First-principles data

GGA-PBEsol run on CrCu₃ (Pmmn, orthorhombic), (001) biaxial strain, ε = -1% finished: cell volume per atom = 12.0 Å^3/atom
r²SCAN+rVV10 run on Hf₂SnV₂S₁₀ (P3̄m1, trigonal) finished: cell volume per atom = 20.6 Å^3/atom